crystal & space group & experiment & theory & result \\
\hline
monoclinic Te6BrCl2 & Cm, #8 & - & HSE06+D3 & calculated band gap 1.09 eV \\
RbAgF4 & I4/mcm & - & r²SCAN & electron self-trapping energy 1.11 eV; energy of the self-trapped electron level below the conduction band edge 2.23 eV \\
trigonal silver bismuth ditelluride & P3m1, #156 & AgBiTe2 (phase not stated): density = 8.14 g/cm³ (X-ray density) & rev-vdW-DF2 & theoretical density 7.21 g cm⁻³; ΔE vs. competing phases 30 meV per atom \\
AlOF & Pnma & - & HSE & E_form -3.15 eV atom⁻¹ \\